Q: What does r2SCAN give for Hf3SnN (space group Cmcm)?
A: The ω_p,mid/ω_p,max (principal values) is 0.58, the solar-weighted absorptance of a planar surface is 46 %, the visible light transmission (VLT) at 200 nm film thickness is 0.00 %, the plasmonic figure of merit −ε′/ε″ at 555 nm is 0.00, the R(555 nm) is 49 % and the difference in reflectivity between polarization directions at a wavelength of 555 nm is 2 points.

Task: estimate the r2SCAN result for Mn2Fe3Si (space group I41/amd).
Answer: ω_p,mid/ω_p,max (principal values) 1, solar-weighted absorptance of a planar surface 39 %, visible light transmission (VLT) at 200 nm film thickness 0.00 %, plasmonic figure of merit −ε′/ε″ at 555 nm 0.21, R(555 nm) 61 % and difference in reflectivity between polarization directions at a wavelength of 555 nm 5 points

Task: estimate the r2SCAN result for LiPtGe (space group Pnma).
Answer: ω_p,mid/ω_p,max (principal values) 0.74, solar-weighted absorptance of a planar surface 41 %, visible light transmission (VLT) at 10 nm film thickness 25 %, plasmonic figure of merit −ε′/ε″ at 633 nm 0.12, R(633 nm) 58 % and difference in reflectivity between polarization directions at a wavelength of 633 nm 9 points

Task: estimate the r2SCAN result for Ca2LaCu6 (space group P6/mmm).
Answer: ω_p,mid/ω_p,max (principal values) 1, solar-weighted absorptance of a planar surface 34 %, visible light transmission (VLT) at 200 nm film thickness 0.00 %, plasmonic figure of merit −ε′/ε″ at 555 nm 0.52, R(555 nm) 54 % and difference in reflectivity between polarization directions at a wavelength of 555 nm 4 points

Task: estimate the r2SCAN result for Ti8Al4CN3 (space group P-3m1).
Answer: ω_p,mid/ω_p,max (principal values) 1, solar-weighted absorptance of a planar surface 48 %, visible light transmission (VLT) at 10 nm film thickness 25 %, plasmonic figure of merit −ε′/ε″ at 633 nm 0.00, R(633 nm) 44 % and difference in reflectivity between polarization directions at a wavelength of 633 nm 6 points

Q: What does r²SCAN+D4 give for La3Pt4 (space group R-3)?
A: The ω_p,mid/ω_p,max (principal values) is 0.67 and the solar-weighted absorptance of a planar surface is 47 %.

Task: estimate the r2SCAN result for Sc4Ga2O (space group I4/mmm).
Answer: ω_p,mid/ω_p,max (principal values) 0.83, solar-weighted absorptance of a planar surface 47 %, visible light transmission (VLT) at 10 nm film thickness 32 %, plasmonic figure of merit −ε′/ε″ at 633 nm 0.00, R(633 nm) 49 % and difference in reflectivity between polarization directions at a wavelength of 633 nm 9 points

Q: What does r2SCAN give for Ca3ZnSi2 (space group Pnma)?
A: The ω_p,mid/ω_p,max (principal values) is 0.26, the solar-weighted absorptance of a planar surface is 54 %, the visible light transmission (VLT) at 10 nm film thickness is 26 %, the plasmonic figure of merit −ε′/ε″ at 633 nm is 0.00, the R(633 nm) is 47 % and the difference in reflectivity between polarization directions at a wavelength of 633 nm is 3 points.

Q: What does r2SCAN give for HfZrN (space group P3m1)?
A: The ω_p,mid/ω_p,max (principal values) is 0.94, the solar-weighted absorptance of a planar surface is 51 %, the visible light transmission (VLT) at 10 nm film thickness is 30 %, the plasmonic figure of merit −ε′/ε″ at 633 nm is 0.00, the R(633 nm) is 47 % and the difference in reflectivity between polarization directions at a wavelength of 633 nm is 2 points.

Q: What does r2SCAN give for Zr3SiC (space group Cmcm)?
A: The ω_p,mid/ω_p,max (principal values) is 0.60, the solar-weighted absorptance of a planar surface is 50 %, the visible light transmission (VLT) at 10 nm film thickness is 29 %, the plasmonic figure of merit −ε′/ε″ at 633 nm is 0.00, the R(633 nm) is 44 % and the difference in reflectivity between polarization directions at a wavelength of 633 nm is 4 points.

Q: What does r2SCAN give for La10Si8O3 (space group P6/mmm)?
A: The ω_p,mid/ω_p,max (principal values) is 0.75, the solar-weighted absorptance of a planar surface is 54 %, the visible light transmission (VLT) at 200 nm film thickness is 0.00 %, the plasmonic figure of merit −ε′/ε″ at 555 nm is 0.00, the R(555 nm) is 44 % and the difference in reflectivity between polarization directions at a wavelength of 555 nm is 8 points.

Q: What does r²SCAN+rVV10 give for Au2TeS2 (space group C2/m)?
A: The ω_p,mid/ω_p,max (principal values) is 0.95, the solar-weighted absorptance of a planar surface is 44 %, the visible light transmission (VLT) at 200 nm film thickness is 0.00 %, the plasmonic figure of merit −ε′/ε″ at 555 nm is 0.08, the R(555 nm) is 51 % and the difference in reflectivity between polarization directions at a wavelength of 555 nm is 33 points.

Q: What does r2SCAN give for Pd2SbTe (space group P-6m2)?
A: The ω_p,mid/ω_p,max (principal values) is 1, the solar-weighted absorptance of a planar surface is 29 %, the visible light transmission (VLT) at 10 nm film thickness is 31 %, the plasmonic figure of merit −ε′/ε″ at 633 nm is 0.87, the R(633 nm) is 70 % and the difference in reflectivity between polarization directions at a wavelength of 633 nm is 8 points.

Task: estimate the r2SCAN result for NiGaSn (space group F-43m).
Answer: ω_p,mid/ω_p,max (principal values) 1, solar-weighted absorptance of a planar surface 34 %, visible light transmission (VLT) at 200 nm film thickness 0.00 %, plasmonic figure of merit −ε′/ε″ at 555 nm 0.00, R(555 nm) 58 % and difference in reflectivity between polarization directions at a wavelength of 555 nm 0 points

Q: What does r2SCAN give for Hf4N (space group Cmce)?
A: The ω_p,mid/ω_p,max (principal values) is 0.86, the solar-weighted absorptance of a planar surface is 47 %, the visible light transmission (VLT) at 10 nm film thickness is 23 %, the plasmonic figure of merit −ε′/ε″ at 633 nm is 0.00, the R(633 nm) is 53 % and the difference in reflectivity between polarization directions at a wavelength of 633 nm is 6 points.

Q: What does r2SCAN give for Ti8Rh7Al15 (space group Imm2)?
A: The ω_p,mid/ω_p,max (principal values) is 0.91, the solar-weighted absorptance of a planar surface is 47 %, the visible light transmission (VLT) at 10 nm film thickness is 27 %, the plasmonic figure of merit −ε′/ε″ at 633 nm is 0.00, the R(633 nm) is 50 % and the difference in reflectivity between polarization directions at a wavelength of 633 nm is 2 points.

Q: What does r2SCAN give for Pd5AgP (space group P4/mmm)?
A: The ω_p,mid/ω_p,max (principal values) is 1, the solar-weighted absorptance of a planar surface is 38 %, the visible light transmission (VLT) at 10 nm film thickness is 27 %, the plasmonic figure of merit −ε′/ε″ at 633 nm is 0.26, the R(633 nm) is 57 % and the difference in reflectivity between polarization directions at a wavelength of 633 nm is 10 points.

Task: estimate the r²SCAN+rVV10 result for Sc4Sb3Te (space group P63/mmc).
Answer: ω_p,mid/ω_p,max (principal values) 1, solar-weighted absorptance of a planar surface 58 %, visible light transmission (VLT) at 200 nm film thickness 0.00 %, plasmonic figure of merit −ε′/ε″ at 555 nm 0.00, R(555 nm) 42 % and difference in reflectivity between polarization directions at a wavelength of 555 nm 0 points

Q: What does r2SCAN give for Ti3P-type Nb3Si (space group P42/n)?
A: The ω_p,mid/ω_p,max (principal values) is 0.97, the solar-weighted absorptance of a planar surface is 39 %, the visible light transmission (VLT) at 10 nm film thickness is 18 %, the plasmonic figure of merit −ε′/ε″ at 633 nm is 0.00, the R(633 nm) is 58 % and the difference in reflectivity between polarization directions at a wavelength of 633 nm is 2 points.

Q: What does r2SCAN give for Ti6Sn2N (space group P-3m1)?
A: The ω_p,mid/ω_p,max (principal values) is 0.60, the solar-weighted absorptance of a planar surface is 46 %, the visible light transmission (VLT) at 200 nm film thickness is 0.00 %, the plasmonic figure of merit −ε′/ε″ at 555 nm is 0.00, the R(555 nm) is 46 % and the difference in reflectivity between polarization directions at a wavelength of 555 nm is 10 points.

Task: estimate the r2SCAN result for Ta2Cr2C3 (space group R-3m).
Answer: ω_p,mid/ω_p,max (principal values) 1, solar-weighted absorptance of a planar surface 40 %, visible light transmission (VLT) at 200 nm film thickness 0.00 %, plasmonic figure of merit −ε′/ε″ at 555 nm 0.29, R(555 nm) 61 % and difference in reflectivity between polarization directions at a wavelength of 555 nm 1 points

Q: What does r2SCAN give for Ho2Hg (space group I4/mmm)?
A: The ω_p,mid/ω_p,max (principal values) is 1, the solar-weighted absorptance of a planar surface is 44 %, the plasmonic figure of merit −ε′/ε″ at 1550 nm is 0.30, the R(1550 nm) is 70 % and the difference in reflectivity between polarization directions at a wavelength of 1550 nm is 7 points.

Task: estimate the r2SCAN result for GaTa3N4 (space group Pm-3m).
Answer: ω_p,mid/ω_p,max (principal values) 1, solar-weighted absorptance of a planar surface 13 %, visible light transmission (VLT) at 10 nm film thickness 35 %, plasmonic figure of merit −ε′/ε″ at 633 nm 3.45, R(633 nm) 90 % and difference in reflectivity between polarization directions at a wavelength of 633 nm 0 points

Q: What does r²SCAN+rVV10 give for Ti2NiB2 (space group Cmmm)?
A: The ω_p,mid/ω_p,max (principal values) is 0.90, the solar-weighted absorptance of a planar surface is 46 %, the visible light transmission (VLT) at 10 nm film thickness is 22 %, the plasmonic figure of merit −ε′/ε″ at 633 nm is 0.00, the R(633 nm) is 47 % and the difference in reflectivity between polarization directions at a wavelength of 633 nm is 17 points.

Task: estimate the r²SCAN+D4 result for Ta8Al (space group I4/mmm).
Answer: ω_p,mid/ω_p,max (principal values) 0.64 and solar-weighted absorptance of a planar surface 36 %

Task: estimate the r2SCAN result for Zr4Ga2S (space group Pbam).
Answer: ω_p,mid/ω_p,max (principal values) 0.66, solar-weighted absorptance of a planar surface 48 %, visible light transmission (VLT) at 200 nm film thickness 0.00 %, plasmonic figure of merit −ε′/ε″ at 555 nm 0.00, R(555 nm) 49 % and difference in reflectivity between polarization directions at a wavelength of 555 nm 5 points

Q: What does r2SCAN give for Sc2Te (space group Pnma)?
A: The ω_p,mid/ω_p,max (principal values) is 0.53, the solar-weighted absorptance of a planar surface is 54 %, the visible light transmission (VLT) at 10 nm film thickness is 40 %, the plasmonic figure of merit −ε′/ε″ at 633 nm is 0.00, the R(633 nm) is 44 % and the difference in reflectivity between polarization directions at a wavelength of 633 nm is 6 points.

Task: estimate the r2SCAN result for Ti4Zn2O (space group C2/m).
Answer: ω_p,mid/ω_p,max (principal values) 0.91, solar-weighted absorptance of a planar surface 45 %, visible light transmission (VLT) at 200 nm film thickness 0.00 %, plasmonic figure of merit −ε′/ε″ at 555 nm 0.00, R(555 nm) 51 % and difference in reflectivity between polarization directions at a wavelength of 555 nm 7 points

Q: What does r2SCAN give for CrB-type SrSi?
A: The ω_p,mid/ω_p,max (principal values) is 0.70, the solar-weighted absorptance of a planar surface is 63 %, the visible light transmission (VLT) at 10 nm film thickness is 33 %, the plasmonic figure of merit −ε′/ε″ at 250 nm is 0.37, the R(250 nm) is 45 % and the difference in reflectivity between polarization directions at a wavelength of 250 nm is 8 points.

Task: estimate the r2SCAN result for YNi4Cu8 (space group I4/mmm).
Answer: ω_p,mid/ω_p,max (principal values) 1, solar-weighted absorptance of a planar surface 35 %, visible light transmission (VLT) at 200 nm film thickness 0.00 %, plasmonic figure of merit −ε′/ε″ at 555 nm 0.32, R(555 nm) 59 % and difference in reflectivity between polarization directions at a wavelength of 555 nm 0 points

Task: estimate the r2SCAN result for Y3Pt4Ge6 (space group P21/m).
Answer: ω_p,mid/ω_p,max (principal values) 0.66, solar-weighted absorptance of a planar surface 46 %, visible light transmission (VLT) at 10 nm film thickness 30 %, plasmonic figure of merit −ε′/ε″ at 633 nm 0.00, R(633 nm) 47 % and difference in reflectivity between polarization directions at a wavelength of 633 nm 10 points

Q: What does r2SCAN give for La3IrSn (space group Pnma)?
A: The ω_p,mid/ω_p,max (principal values) is 0.98, the solar-weighted absorptance of a planar surface is 48 %, the visible light transmission (VLT) at 10 nm film thickness is 29 %, the plasmonic figure of merit −ε′/ε″ at 633 nm is 0.04, the R(633 nm) is 53 % and the difference in reflectivity between polarization directions at a wavelength of 633 nm is 7 points.